interstitial O at the coincidence interface of IrAl(110) with Ta-terminated WC-type TaN(0001), most stable site, one solute atom per 1.14 nm², matched at 9:16 surface cells, rotated by 5.9°, TaN strained by -0.4% and -4.2% by DFT-r2SCAN (remark: an idealized interface, with no sites tried inside the TaN) => nearest Al neighbour distance from the O solute 1.73 Å, nearest Ta neighbour distance from the O solute 1.98 Å, Bader charge of the oxygen solute -1.47 e, V_Vor(O solute) 10.2 Å³